Cs$_2$BaTiSe$_5$ in P2$_1$, gap: HSE06, wavelength: 589, thickness: 500; r2SCAN with independent particles and HSE06's gap, where absorption reaches 1 per μm (remark: 0.33 eV above the gap); photon energy at which absorption reaches 1 per μm 1.60 eV
Cu2HfO3 in C2/c; DFT-r2SCAN; magnetic moment 0.00 μB per atom
Co2NiGa4 in I4/mmm, (101) surface; DFT-r2SCAN; surface energy 1.31 J/m²
CuAlSn$_2$O$_6$ in C2/m; r2SCAN+rVV10; volume 11.5 Å³ per atom
CaSn(CO$_3$)$_2$ in Pc; DFT-r2SCAN; formation energy -1.90 eV per atom
YGaTeO$_6$ in Pc; DFT-r2SCAN; volume 12.0 Å³ per atom
Mg$_{19}$SiN$_{10}$Te$_2$ in P6$_3$/mmc; DFT-r2SCAN; magnetic moment 0.00 μB per atom
RbCdInBi$_2$ in Cmme, (041)-oriented surface; DFT-r2SCAN; surface energy 0.31 J/m²
AlW$_3$N$_5$ in Pmn2$_1$; DFT-r2SCAN; density 11.68 g/cm³; cohesive energy 6.46 eV/atom; states at Fermi level 0.12 per eV per atom
CuFeO$_2$ in R3c; r2SCAN+U; magnetisation with spins free to turn 0.00 T; lead of the lowest order, collinear or not, over parallel spins 194 meV per magnetic atom
LuMoO3 in P-1, no spin; DFT-r2SCAN; volume 11.9 Å³ per atom
V$_2$MoSe$_6$ in P6$_3$/mmc; vdW-DF-cx (remark: the magnetic order is undecided); largest atomic moment 0.48 μB; magnetisation 0.07 T; size of the spin polarisation at Fermi level 5 %; lead of parallel spins over the best other order 0.0 meV per magnetic atom